Computed values

B3LYP-D4/C-PCM with no outer waters predicts that aqueous-phase [Zr(C2H2O3)(OH)2(H2O)3] (distorted pentagonal bipyramidal, singlet, ligand bound by 1 alcohol O and 1 carboxyl O; ligand, in any protonation state: glycolate) has a bond length from Zr to the ligand's alcohol O of 2.047 Å, a Zr-O(carboxy) bond length of 2.208 Å, a shortest distance from Zr to a coordinated hydroxide oxygen of 2.012 Å, a greatest zirconium–oxygen distance to coordinated OH⁻ of 2.053 Å, a shortest Zr–OH2 bond length of 2.317 Å and a largest Zr–Ow bond distance of 2.407 Å.